DFT results

We ran DFT-r2SCAN on CsZnScF6 (P312) and found that its atomic volume is 18.7 Å3/atom.
When trigonal Sn2GeSSe5 (P3m1) (shear strain of +1.8% between the [11-20] and [1-100] directions) is calculated with r2SCAN+D3(BJ), the lowest ω_opt(Γ) (< 0 if imaginary) is 17.88 1/cm.
When Mg2NbIn (P4/mmm) is calculated with DFT-HSE06, the DOS within ~0.2 eV of EF is 0.293 states/eV per atom, the Fermi velocity averaged over the Fermi surface is 5.035 10⁵ m/s, the isotropic shear modulus μ (Hill approximation) is 59.97 GPa, the Hill Young's modulus EH is 145.5 GPa, the single-crystal elastic constant C11 is 152.6 GPa and the single-crystal elastic constant C12 is 67.53 GPa.
We ran DFT-r2SCAN on rhombohedral CaSnSe2 (R-3m) and found that its single-crystal elastic constant C13 is 38.48 GPa, its single-crystal elastic constant C33 is 85.20 GPa, its single-crystal elastic constant C44 is 42.52 GPa, its polycrystalline Poisson's ratio ν (Hill average) is 0.254, its aggregate compressional wave velocity VP is 4.399 km s⁻¹ and its S-wave velocity of the polycrystalline material is 2.527 km s⁻¹.
We ran DFT (LDA) on rhombohedral bismuth(III) telluride and found that its lowest ω_opt(Γ) (< 0 if imaginary) is 42.71 1/cm.
When Ag5Cu (P4/mmm) is calculated with PET-OMAD-S (machine-learned potential), the single-crystal elastic constant C44 is 59.36 GPa, the polycrystalline Poisson's ratio ν (Hill average) is 0.364, the aggregate compressional wave velocity VP is 3.961 km s⁻¹, the S-wave velocity of the polycrystalline material is 1.833 km s⁻¹ and the θD from elastic constants is 245.3 K.
When orthorhombic Pb2Nb2O7 (Cmc2_1) is calculated with r2SCAN+rVV10, the atomic volume is 14.0 Å3/atom.
When trigonal MgZn2Se2Te (P3m1) is calculated with PET-OMat-S+D3(BJ) (machine-learned potential), the ΔHf is -0.66 eV atom⁻¹.
We ran DFT-PBEsol on Sr2AgAs (Fm-3m) and found that its atomic volume is 26.9 Å3/atom.
When tetragonal Rb2MgI2Cl2 (I4/mmm) is calculated with r2SCAN+D3(BJ)-ATM, the ΔHf is -1.91 eV atom⁻¹.
We ran DFT-PBEsol on NiAs-type scandium monotelluride (P6_3/mmc) (under biaxial strain of +2% in the (11-20) plane) and found that its DOS within ~0.2 eV of EF is 0.853 states/eV per atom, its Fermi velocity averaged over the Fermi surface is 3.036 10⁵ m/s, its E_strain is 7.668 meV atom⁻¹ and its average in-plane stress (σxx + σyy)/2 (tensile > 0) is 2.349 GPa.
We ran DFT-HSE06 on tetragonal VTa3 (P4/mmm) (using the VW3 cell parameters) and found that its calculated electronic band gap is 0.00 eV.
When tetragonal LaCoAl5 (P4/mmm) is calculated with DFT-HSE06, the calculated electronic band gap is 0.00 eV.
When hexagonal Y3PdAl5 (P-62m) is calculated with PET-MAD-S 1.6 (machine-learned potential), the lowest ω_opt(Γ) (< 0 if imaginary) is 112.5 1/cm.
When rhombohedral TlLaSTe (R3m) is calculated with vdW-DF3-opt2, the calculated electronic band gap is 1.41 eV.
We ran PET-MAD-S 1.6+D3(BJ) (machine-learned potential) on Bi3SbSe3Te3 (R3m) and found that its single-crystal elastic constant C44 is 20.35 GPa and its polycrystalline Poisson's ratio ν (Hill average) is 0.274.